DFT results

amorphous SiO2 with 4.1 OH per nm², etch step (*O)2Si(OH)2 + H2O(g) + H2O(g) → (*O)Si(OH)3 + *OH + H2O(g) (H2O breaking the Si-O back bond, with a second H2O as the proton's relay), at a site where one Si atom starts bonded to O at 1.60, O at 1.63, O at 1.64, O at 1.64 Å, 1.45 nm² cell | r2SCAN+rVV10 (remark: one patch of a glass that a learned potential made; one site of one small amorphous model; the surface is metastable, as it has a lower form) | Bader charge of the reacting Si at the TS 3.35 e